Simulation summary

crystal & system & theory & remark & result \\
\hline
HCOOH* dissociation into HCO* and OH* on Mo(110) with 2.7 preadsorbed N(CH3)2 per nm² & A = 1.12 nm² & harmonic transition-state theory on RPBE//rev-vdW-DF2 & - & log10 of the forward rate constant in s⁻¹ at 200 °C 11.9; log10 of the forward rate constant in s⁻¹ at 300 °C 12.1; log10 of the forward rate constant in s⁻¹ at 400 °C 12.3; log10(k_rev/s⁻¹) at 300 °C, per site at unit coverages -2.3 \\
dissociation of adsorbed CO2 into adsorbed CO and O on O-precovered Ir(211) (5.5 O atoms per nm²) & A = 1.09 nm² & harmonic transition-state theory on r2SCAN+rVV10//rev-vdW-DF2 & the same calculation in rev-vdW-DF2 missed its lab check on clean surfaces' barriers & log10 of the forward rate constant in s⁻¹ at 200 °C 3.3; log10 of the forward rate constant in s⁻¹ at 300 °C 4.5; log10 of the forward rate constant in s⁻¹ at 400 °C 5.4; log10(k_rev/s⁻¹) at 300 °C, per site at unit coverages 5.6; common logarithm of the reaction probability per surface collision from the gas phase at 300 °C, layer blocking not included -6.4 \\